A Ga atom (bonded to 4 O; 2.62 Å from the defect) at interstitial H (charge +1; as a hydroxyl; nearest metals Ga at 2.4 Å, Ga at 2.5 Å, Ga at 2.6 Å, Ga at 2.8 Å and Ga at 3.1 Å) in amorphous oxide of In and Ga in the atomic ratio 1:5 was studied in r²SCAN (remark: such values missed their lab check; a learned potential made the glass; includes a lasting rearrangement of the glass), where its gallium-71 quadrupolar coupling C_Q equals -8.8 MHz and its electric-field-gradient (EFG) asymmetry η equals 0.71.
gaseous GaF2Cl (name: chlorodifluorogallium) was studied in binary-encounter-Bethe (BEB) theory on G0W0 levels//ωB97X-D3(BJ) (remark: not checked against measurements), where its electron-impact total ionization cross section (TICS) at 200 eV equals 6.98 Å², its electron-impact total ionization cross section (TICS) at 500 eV equals 4.62 Å² and its electron-impact total ionization cross section (TICS) at 1000 eV equals 2.98 Å².
Within r2SCAN+rVV10//rev-vdW-DF2, the elementary step Hf(HCl)(NH)Cl2* → Hf(NH)Cl2* + HCl* on HfN(100) with mixed Hf/N termination (remark: the same calculation in rev-vdW-DF2 missed its lab check; freeing the products takes more than this barrier; a reactant or product has no intact minimum; further bonds break past the saddle) is found to have a transition-state energy relative to the adsorbed reactant of 0.17 eV.
Within optB88-vdW//rev-vdW-DF2, SiHI2 adsorbed on Ni-terminated δ-Ni2Si(100) (axes b < a < c) precovered with 2.9 CH2CHCH2 per nm² (1.05 nm² cell) (remark: the same calculation in rev-vdW-DF2 missed its lab check on clean surfaces; the layer rearranges into a higher form than its reference, and a lower one may exist) is found to have a formation energy relative to HI(g), SiH4(g) and H2(g) of -2.83 eV.